DFT results

crystal & symmetry & case & method & remark & E$_{form}$ [eV] \\
\hline
NiMgSi & P4/nmm & neutral antisite nickel on the magnesium sublattice (Ni$_{Mg}$), 48-atom simulation cell, with respect to the elemental phases & MS-B86bl & doubtful: it includes the strain energy of another functional's geometry & 0.9 \\